Simulation summary

Compound & Space group & Functional & Remark & E$_{form}$ [eV/atom] \\
\hline
PtAu2Ni4 & Cmmm & MACE-MPA-0 (machine-learned potential) & - & 0.06 \\
SrSi$_4$O$_9$ & C2 & MACE-MPA-0 (machine-learned potential) & - & -2.97 \\
LaRuRhPt$_3$ & Imma & DFT-HSE06 & - & -0.60 \\
Gd$_3$S$_2$F$_4$ & I4/mmm & SevenNet-0 (machine-learned potential) & - & -3.20 \\
MgYRh$_2$Ga$_2$ & P-3m1 & DFT-PBEsol & - & -0.73 \\
Ti$_5$C$_4$N & Immm & OFR2 & doubtful: it includes the strain energy of another functional's geometry & -1.26 \\
Sc$_4$GeTe$_3$ & Pm-3m & DFT-PBEsol & - & -1.09 \\
BaF$_{6}$Nb & Fm-3m & SOGGA & - & -3.28 \\